## V3Pt on AlP(110)
r2SCAN with HSE06 band edges results
remark: this method failed its lab check
Schottky barrier to the conduction band: 1.07 eV
Schottky barrier to the valence band: 1.19 eV

## film of Cmce Ta$_3$I$_7$(110) on Immm Sr$_2$PdO$_3$(001)
r2SCAN+rVV10 with HSE06 band edges results
valence band offset ΔE$_v$ (positive if lower in Sr$_2$PdO$_3$): 0.05 eV
conduction band offset ΔE$_c$ (positive if lower in Sr$_2$PdO$_3$): -0.74 eV

## film of F$\bar{4}$3m InP(110) on F$\bar{4}$3m ZnSe(110)
r2SCAN+rVV10 with dielectric-dependent hybrid r2SCAN band edges results
remark: this method missed its lab check
conduction band offset ΔE$_c$ (positive if lower in ZnSe): -0.45 eV

## Fm-3m MgO(100) on I4/mmm WSi2(001)
r2SCAN+rVV10 results
remark: this method missed its lab check
ion-clamped dielectric constant of the film perpendicular to its plane: 3.02

## amorphous SiO$_2$/largely crystalline HfO$_2$ with a mixed oxide layer of 50% Dy and 50% Ra
r2SCAN meta-GGA results
remark: a learned potential made the glass
gate threshold voltage shift: -0.805 V
increase in total thickness (Δd): 3.160 Å
energy relative to the crystalline oxide, normalised per cation: -0.674 eV

## PdTe$_2$ deposited on GaN(0001)
r2SCAN meta-GGA results
interfacial energy σ: 1.31 J/m2

## Pm$\bar{3}$m LaSn$_3$(100)/Cmcm VB(010)
r2SCAN+rVV10 results
work of separation W$_{sep}$: 3.56 J/m2
shortest film–substrate distance: 2.64 Å
work function difference (LaSn$_3$ minus VB): 0.56 eV

## film of Fm$\bar{3}$m PbS(100) on F$\bar{4}$3m ZnS(110)
r2SCAN+rVV10 with HSE06 band edges results
valence band offset ΔE$_v$ (positive if lower in ZnS): 1.69 eV

## P4/mmm TaRu(101)/R$\bar{3}$m RbSmSe$_2$(10$\bar{1}$4)
r2SCAN+rVV10 results
shortest film–substrate distance: 2.67 Å
interface dipole: 2.04 eV

## P$_{0.6}$Hf$_{0.4}$O$_{2.3}$/4H-SiC gate stack
r2SCAN with hybrid band edges results
remark: a learned potential made the glass
hole injection barrier: 2.446 eV

## junction between AlP and GaP grown on GaP(110)
HSE06 with spin–orbit coupling results
conduction band offset ΔE$_c$ (positive if lower in AlP): 0.610 eV
valence band offset ΔE$_v$ (positive if lower in GaP): -0.584 eV
calculated band gap E$_g$ of AlP: 2.193 eV
calculated band gap E$_g$ of GaP: 2.218 eV
experiment: the interface of AlP with GaP (zincblende): valence band offset 0.55 eV (GaP's edge is the higher)

## film of Ir(111) on Ta-terminated TaN(0001) (ε-TaN type)
r2SCAN+rVV10 results
equilibrium interfacial distance d$_0$: 1.92 Å

## film of Cu(111) on pseudobrookite-type Ta$_3$N$_5$(011)
r2SCAN+rVV10 results
remark: this method failed its lab check
work of separation W$_{sep}$: 1.39 J/m2
work of adhesion (capped at twice the metal surface energy): 1.39 J/m2
angle of contact: 105 deg

## Ti$_2$N deposited on SiGe(001)
r2SCAN meta-GGA results
interfacial energy σ: 1.15 J/m2

## Fd$\bar{3}$m ZrMo$_2$(111)/P2$_1$/m TiS$_3$(10$\bar{1}$)
r2SCAN+rVV10 results
shortest film–substrate distance: 2.28 Å
interface dipole: -1.24 eV

## P63/mmc Dy(10-10) on Ia-3 Y2O3(110)
r2SCAN+rVV10 results
remark: this method failed a lab check: work of separation
work of separation W$_{sep}$: 2.14 J/m2

## Pnma YScO$_3$(001)/Fm$\bar{3}$m Ag(110)
r2SCAN+rVV10 results
remark: this method missed its lab check
bulk static ε$_{zz}$ of the film material (z along the film normal): 23.9
bulk ε$_∞$,zz of the film material (z along the film normal): 4.44

## Ti$_3$Pt$_5$ deposited on AlN(0001)
r2SCAN with HSE06 band edges results
remark: this method failed its lab check
Schottky barrier to the conduction band: 2.88 eV
Schottky barrier to the valence band: 2.73 eV

## P6/mmm YSi$_2$(10$\bar{1}$0)/Pnma CaSnO$_3$(010)
r2SCAN+rVV10 results
remark: this method failed a lab check: work of separation
work of separation W$_{sep}$: 2.05 J/m2

## P$\bar{4}$2$_1$c Pd$_4$Se(001)/I4/mcm Fe$_2$B(001)
r2SCAN+rVV10 results
work of separation W$_{sep}$: 4.42 J/m2
shortest film–substrate distance: 2.16 Å
work function difference (Pd$_4$Se minus Fe$_2$B): -0.72 eV

## P6$_3$/mmc Tc(0001)/Pnma Cd$_2$GeAs$_4$(100)
r2SCAN+rVV10 results
remark: this method failed a lab check: work of separation
work of separation W$_{sep}$: 2.57 J/m2

## Ag(111) on NbB(111) (CrB structure)
r2SCAN+rVV10 results
work of separation W$_{sep}$: 2.42 J/m2
work of adhesion (capped at twice the metal surface energy): 2.42 J/m2
angle of contact: 18 deg
equilibrium interfacial distance d$_0$: 2.20 Å

## Ta deposited on CdZnTe$_2$(110)
r2SCAN meta-GGA results
interfacial energy σ: 0.94 J/m2

## film of Pnnm RuP$_2$(010) on C2/m HgCdO$_2$(11$\bar{1}$)
r2SCAN+rVV10 with HSE06 band edges results
valence band offset ΔE$_v$ (positive if lower in HgCdO$_2$): 0.18 eV
conduction band offset ΔE$_c$ (positive if lower in HgCdO$_2$): -0.62 eV